Computed values

When Cu6GaPb (Pmm2) is calculated with PBEsol, the cell volume per atom is 13.6 Å³/atom.

When cubic Laves phase yttrium dialuminide is calculated with r2SCAN, the cell volume per atom is 20.2 Å³/atom.

We ran PBE+U on MnFeV4O12 (C2, No. 5) and found that its cell volume per atom is 14.7 Å³/atom.

When RbNaLi2Cl6 (Pmm2, No. 25) (4.5 GPa) is calculated with PBEsol, the cell volume per atom is 19.5 Å³/atom.

When RuNi (R-3m) (+2% biaxial strain in the (0001) plane) is calculated with SevenNet-0 (machine-learned potential), the cell volume per atom is 12.9 Å³/atom.

We ran r2SCAN on Ga2AlSb3 (C222_1, No. 20) and found that its cell volume per atom is 29.1 Å³/atom.

We ran PBE on ordered In0.5Al0.5N (R3m, No. 160) and found that its cell volume per atom is 13.3 Å³/atom.

When ZrVTa2Ti2C6 (P3m1) is calculated with PBEsol, the cell volume per atom is 10.5 Å³/atom.

When Mo2RuN3 (Cmc2_1, No. 36) is calculated with PBEsol, the cell volume per atom is 9.7 Å³/atom.

When L10 NiCu (P4/mmm) is calculated with r2SCAN, the cell volume per atom is 10.9 Å³/atom.

We ran PET-OMat-S+D3(BJ) (machine-learned potential) on WMoSe4 (P-6m2) (+1.6% biaxial strain in the (0001) plane) and found that its cell volume per atom is 20.4 Å³/atom.

When Ba2Mn7F18 (P-1, No. 2) is calculated with PBE+U, the cell volume per atom is 14.6 Å³/atom.